We ran rev-vdW-DF2 on SiHN(C(CH3)(NCH3))(CH3)* → Me-amd* + SiH* on the Co/Si-terminated CoSi2(110) surface (Me-amd: N,N'-dimethylacetamidinate) (remark: the barrier may be too low, as DFT didn't follow the whole path; an earlier saddle may be higher) and found that its N-Si bond length in the transition state (breaking bond) is 2.31 Å, its magnitude of the imaginary vibrational wavenumber at the saddle point, slab kept rigid is 41 1/cm, its q_Bader(ads) at the TS is -0.42 e and its E_ZPE(TS) − E_ZPE(IS) is -0.01 eV.

When the reaction SiH3N(CH3)2* → N(CH3)2* + SiH3* on Si/Ti-terminated Ti5Si3(0001) is calculated with rev-vdW-DF2 (remark: the program warned about an electronic state; it probably has a faster way to split), the N-Si bond length in the transition state (breaking bond) is 3.19 Å, the magnitude of the imaginary vibrational wavenumber at the saddle point, slab kept rigid is 89 1/cm, the q_Bader(ads) at the TS is -1.21 e and the E_ZPE(TS) − E_ZPE(IS) is -0.06 eV.